compound & symmetry & system & functional & remark & result \\
\hline
NbHgI4 & C2/m & - & r²SCAN+D3(BJ) & - & average distance from the Hg site to its 6 nearest neighbors 3.467 Å \\
BaSr3S4 & No. 123 & - & GLLB-SC & - & direction-averaged hole mass mh (harmonic mean) 0.660 mₑ \\
cubic NbC & - & (110)-plane biaxial strain: +1% & r²SCAN & - & near-Fermi-level density of states (DOS, window half-width ≈ 0.2 eV) 0.358 states/eV per atom; Fermi velocity averaged over the Fermi surface 8.284 10⁵ m/s; free-carrier plasma energy averaged over all directions 7.567 eV; orientation-averaged ρλ product 7.239 10⁻¹⁶ Ω m²; E_strain 4.358 meV/atom; half-trace of the in-plane stress tensor (compression negative) 6.058 GPa \\
Sr2TiPbO6 & No. 225 & - & MACE-MPA-0 (machine-learned potential) & - & Voigt–Reuss–Hill shear modulus 68.92 GPa; Young's modulus E in the Hill approximation 177.4 GPa; elastic constant C11 253.3 GPa; elastic constant C12 81.74 GPa; elastic constant C44 59.51 GPa; Poisson's ratio (Voigt–Reuss–Hill average) 0.287 \\
K2SbO3F & I4mm & - & HSE06 & doubtful & calculated smallest valence-to-conduction band gap at the same k-point 3.425 eV \\
Sc2In2AlN5 & No. 160 & - & PET-OMAD-S+D3(BJ) (machine-learned potential) & - & bulk modulus K 213 GPa \\
YCuIn3 & No. 42 & - & PET-MAD-S 1.6 (machine-learned potential) & - & highest zone-center phonon frequency of the computed cell 259.1 cm⁻¹ \\
Mg5ScPd3Zn3 & No. 44 & - & WC & - & mean atomic volume 17 A^3/atom \\
ZnCd4S4Te & No. 82 & - & HSE06 & - & elastic-constant Debye temperature TD 227.3 K \\
SiBr4 & No. 121 & - & rVV10 & - & lowest optical-branch frequency at the BZ center (negative for an imaginary mode) 42.97 cm⁻¹ \\
Co2PdPt5 & I4/mmm & -1.2% uniaxial strain along [001] & r²SCAN & - & lattice parameter a 5.489 Å; c-axis lattice parameter 7.643 Å; theoretical density 17.30 g/cm^3; average nearest-neighbour interatomic distance 2.724 Å; minimum distance from Pt to its nearest neighbors 2.724 Å; distance from Pt to its farthest first-shell neighbor 2.745 Å \\
Cd2Sn2AsP3 & No. 5 & - & WC & - & mean atomic volume 26 A^3/atom \\